Within DFT-PBEsol, Ti₂N₂O (Imm2, orthorhombic) (on the lattice of Ge2N2O) (remark: doubtful) is found to have a mean nearest-neighbour (NN) spacing of 1.826 angstrom. Within DFT-PBEsol, WMoO₆ (P4cc, tetragonal) (-2.4% biaxial strain in the (001) plane, other dimensions held) is found to have a mean nearest-neighbour (NN) spacing of 1.805 angstrom, a minimum first-shell coordination distance d_min of W of 1.747 angstrom and a longest W bond length in the first coordination shell of 1.887 angstrom. TlCu₄Se₃ (P4/mmm, tetragonal) (-3% uniaxial strain along [001], other dimensions held) was studied in DFT-PBEsol, where its mean nearest-neighbour (NN) spacing equals 2.521 angstrom, its minimum first-shell coordination distance d_min of Tl equals 3.284 angstrom and its longest Tl bond length in the first coordination shell equals 3.284 angstrom. Within DFT-PBE, GeSi₂ (C2/m, monoclinic) (+3% uniaxial strain along [100], other dimensions held) is found to have a mean nearest-neighbour (NN) spacing of 2.406 angstrom, a minimum first-shell coordination distance d_min of Si of 2.369 angstrom and a longest Si bond length in the first coordination shell of 2.479 angstrom. In₈P₆AsSb (Cm, monoclinic) (+2.25% shear strain between [001] and [010]) was studied in DFT-PBE, where its mean nearest-neighbour (NN) spacing equals 2.599 angstrom, its minimum first-shell coordination distance d_min of In equals 2.551 angstrom and its longest In bond length in the first coordination shell equals 2.814 angstrom. Within DFT-PBEsol, BAlNAs (Pmc21) (on the lattice of BAlNP) is found to have a mean nearest-neighbour (NN) spacing of 1.768 angstrom and a mean As-site bond distance (CN = 2) of 2.082 angstrom. Within DFT-r2SCAN, PtPdSi₂ (Pmc2₁, orthorhombic) (+3.6% biaxial strain in the (010) plane, other dimensions held) is found to have a mean nearest-neighbour (NN) spacing of 2.451 angstrom, a minimum first-shell coordination distance d_min of Si of 2.425 angstrom and a longest Si bond length in the first coordination shell of 2.946 angstrom. Within DFT-PBE, HfSiC₂ (P3m1, trigonal) (+0.75% shear strain between [1-100] and [0001]) is found to have a mean nearest-neighbour (NN) spacing of 1.991 angstrom, a minimum first-shell coordination distance d_min of Hf of 2.097 angstrom and a longest Hf bond length in the first coordination shell of 2.233 angstrom. CsTiBr₃ (P6₃/mmc, hexagonal) (+3% biaxial strain in the (0001) plane, other dimensions held) was studied in DFT-PBEsol, where its mean nearest-neighbour (NN) spacing equals 2.868 angstrom, its minimum first-shell coordination distance d_min of Br equals 2.643 angstrom and its longest Br bond length in the first coordination shell equals 2.643 angstrom. ScAlN2 (P3m1) (on the lattice of InAlN2) was studied in DFT-PBEsol, where its mean nearest-neighbour (NN) spacing equals 1.987 angstrom and its mean Sc-site bond distance (CN = 4) equals 2.089 angstrom. ScIn₂AlO₆ (R3, rhombohedral) (+2% uniaxial strain along [0001], other dimensions held) was studied in DFT-PBEsol, where its mean nearest-neighbour (NN) spacing equals 1.996 angstrom, its minimum first-shell coordination distance d_min of Sc equals 2.046 angstrom and its longest Sc bond length in the first coordination shell equals 2.215 angstrom. A 2D slab of SnPtSe₄ (+1% biaxial strain in its plane) was studied in DFT-PBEsol, where its mean nearest-neighbour (NN) spacing equals 2.546 angstrom, its distance between the outermost atomic planes equals 2.968 angstrom, its minimum first-shell coordination distance d_min of Sn equals 2.703 angstrom and its longest Sn bond length in the first coordination shell equals 2.714 angstrom. ReWS₄ (P-3m1, trigonal) (on the lattice of TaWS4) was studied in PBE+D3(BJ), where its mean nearest-neighbour (NN) spacing equals 2.408 angstrom and its mean Re-site bond distance (CN = 6) equals 2.394 angstrom. Mn₆AgZnN₂ (P4/mmm, tetragonal) (+3% uniaxial strain along [110], other dimensions held) was studied in DFT (LDA), where its mean nearest-neighbour (NN) spacing equals 2.030 angstrom, its minimum first-shell coordination distance d_min of Mn equals 1.870 angstrom and its longest Mn bond length in the first coordination shell equals 1.906 angstrom. CuIn₂AsS₂ (I-4m2, tetragonal) (on the lattice of CuIn2SbS2) was studied in DFT-PBEsol, where its mean nearest-neighbour (NN) spacing equals 2.492 angstrom and its mean As-site bond distance (CN = 4) equals 2.644 angstrom. A 2D slab of TaSe₂ (on the lattice of TaS2) was studied in DFT-PBE, where its mean nearest-neighbour (NN) spacing equals 2.585 angstrom, its distance between the outermost atomic planes equals 3.444 angstrom and its mean Se-site bond distance (CN = 3) equals 2.585 angstrom. Within DFT-PBEsol, ZrSiTe (P4/nmm) (on the lattice of ZrSiSe) is found to have a mean nearest-neighbour (NN) spacing of 2.685 angstrom and a mean Te-site bond distance (CN = 9) of 3.013 angstrom. Si₃Ge₃N₈ (R3, rhombohedral) (+4.5% uniaxial strain along [0001], other dimensions held) was studied in DFT-PBEsol, where its mean nearest-neighbour (NN) spacing equals 1.790 angstrom, its minimum first-shell coordination distance d_min of Si equals 1.766 angstrom and its longest Si bond length in the first coordination shell equals 1.808 angstrom. TaHf3Si3Ge (Pm) (on the lattice of TaTi3Si3Ge) was studied in DFT-PBEsol, where its mean nearest-neighbour (NN) spacing equals 2.575 angstrom and its mean Hf-site bond distance (CN = 12) equals 2.783 angstrom. Within r2SCAN+D3(BJ), CdGa₂Sb₂ (Cmmm, orthorhombic) (on the lattice of CdGa2Bi2) is found to have a mean nearest-neighbour (NN) spacing of 2.838 angstrom and a mean Sb-site bond distance (CN = 8) of 3.270 angstrom. In₂NP (P3m1, trigonal) (+2.25% shear strain between [11-20] and [0001]) was studied in DFT-PBEsol, where its mean nearest-neighbour (NN) spacing equals 2.265 angstrom, its minimum first-shell coordination distance d_min of In equals 2.164 angstrom and its longest In bond length in the first coordination shell equals 2.550 angstrom. A 2D slab of Ge₂SSe (+1.2% biaxial strain in its plane) was studied in DFT-PBEsol, where its mean nearest-neighbour (NN) spacing equals 2.436 angstrom, its distance between the outermost atomic planes equals 2.478 angstrom, its minimum first-shell coordination distance d_min of Ge equals 2.363 angstrom and its longest Ge bond length in the first coordination shell equals 3.030 angstrom. Within PBE+D3(BJ), AuBiAsF (P3m1) (on the lattice of AuBiPF) (remark: doubtful: a control may not isolate what it is meant to, or may not be quite as described) is found to have a mean nearest-neighbour (NN) spacing of 2.547 angstrom and a mean As-site bond distance (CN = 4) of 2.613 angstrom. InPS₄ (I-4, tetragonal) (+2% biaxial strain in the (001) plane, other dimensions held) was studied in DFT-PBE, where its mean nearest-neighbour (NN) spacing equals 2.141 angstrom, its minimum first-shell coordination distance d_min of S equals 2.063 angstrom and its longest S bond length in the first coordination shell equals 2.063 angstrom.